Formula  Space group  System  experiment  Theory  Result
InAlSnCl6  P1  -  -  r2SCAN  formation energy per atom -1.40 eV per atom
MnP-type ZrTe  Pnma  -  -  PBE  magnetic moment 0.00 μB per atom
NH4PCl4  P-1  -  -  r²SCAN+D4  formation energy per atom -0.72 eV per atom
Tl2Cu2ZrTe4  P4_2/mcm  -  -  HSE06  theoretical E_gap 0.91 eV
Ca2I2O7  C2/m  -  -  r2SCAN  magnetic moment 0.00 μB per atom
RbLu2F7  Fd-3m  -  -  PBE  magnetic moment 0.00 μB per atom
Cu3NiS4  P-43m  no spin  -  r2SCAN  formation energy per atom -0.23 eV per atom
NaCaVO4  Cmcm  -  -  r²SCAN+rVV10  magnetic moment 0.00 μB per atom
Bi2ZnTiO6  Pmm2  -  -  HSE06+D3  formation energy per atom -1.85 eV per atom
LuIr2  Fd-3m  -  -  PBE  crystallographic density Dx 17.51 g/cm^3; energy of cohesion 7.07 eV per atom; density of states at the Fermi energy 0.59 per eV per atom
TlLaSe2  P-3m1  -  -  HSE06  volume 32.9 A^3/atom
Li2SrCaN2  P-4m2  -  -  diffusion Monte Carlo on cohesion (with LDA's fixed nodes)  DMC atomization energy per atom 3.37 eV per atom
Ag2BaHg2O4  P4/nbm  -  -  PBE  magnetic moment 0.00 μB per atom
LiTaIr2  Fm-3m  -  -  r2SCAN  G 116 GPa; tensile modulus 301 GPa
Fe2AlS4  Fd-3m  -  -  r2SCAN  formation energy per atom -0.73 eV per atom
rhombohedral BaCeO3  -  -  BaCeO3 (perovskite, Pnma): formation enthalpy -3.5002 eV/atom (powder, 298 K, solution calorimetry)  PBE  formation energy per atom -3.16 eV per atom
Ni9Ga  P4/m  -  -  PBE  G 83 GPa; tensile modulus 216 GPa
Sr2MnO3F  P4/nmm  -  -  r2SCAN  maximum local magnetic moment 3.05 Bohr magnetons; spontaneous magnetization 0.00 T; magnetic energy difference ΔE = E_other − EFM (lowest-energy other order) -18 meV per magnetic atom
Ca4MnSe5  R-3m  -  -  r²SCAN+rVV10  volume 24.5 A^3/atom
TiFeSi  Pnma  -  -  r2SCAN  maximum local magnetic moment 0.84 Bohr magnetons; spontaneous magnetization 0.00 T; unsigned degree of spin polarisation at EF 0.0 %; magnetic energy difference ΔE = E_other − EFM (lowest-energy other order) -6 meV per magnetic atom
Cs2NiI6  P6_3mc  -  -  HSE06  theoretical minimum direct band gap 0.87 eV
CsTcH8  Cc  -  -  r2SCAN  theoretical E_gap 4.02 eV
Sr2CoO3F  P4/nmm  -  -  PBE  volume 13.9 A^3/atom
La2MnCo3  R-3m  -  -  PBE  magnetic moment 0.63 μB per atom